short-circuited Mo(110)/Pca2_1-Hf0.5Zr0.5O2(001)/Mo(110) heterostructure, 8 cation planes thick, ordered alloy, bcc Mo strained to fit the film, abrupt single-domain model, polarization counted from cubic fluorite, with 1/6 O added for each outermost cation at its top interface, polarized away from the top interface, planes counted from the interface that the polarization points away from / r2SCAN+rVV10 (remark: not checked against measurements) / average cation Bader charge in cation layer 1: 2.48 e / average cation Bader charge in cation layer 2: 2.67 e / average cation Bader charge in cation layer 3: 2.67 e / average cation Bader charge in cation layer 4: 2.67 e / average cation Bader charge in cation layer 5: 2.67 e / average cation Bader charge in cation layer 6: 2.67 e
a shorted capacitor of polar (Pca21) Hf0.5Zr0.5O2 (111) between Ru(0001) electrodes, 6 cation planes thick, ordered alloy, hcp Ru strained to fit the film, abrupt single-domain model, polarization counted from cubic fluorite, polarized from bottom to top, with one O vacancy just above cation plane 5 from the bottom (by its place in the cubic fluorite), on a site that is threefold in the bulk, one per 45 Å², neutral cell, planes counted from the interface that the polarization points away from / r2SCAN+rVV10 (remark: not checked against measurements) / average cation Bader charge in cation layer 1: 2.56 e / average cation Bader charge in cation layer 2: 2.67 e / average cation Bader charge in cation layer 3: 2.67 e / average cation Bader charge in cation layer 4: 2.67 e / average cation Bader charge in cation layer 5: 2.64 e / average cation Bader charge in cation layer 6: 2.41 e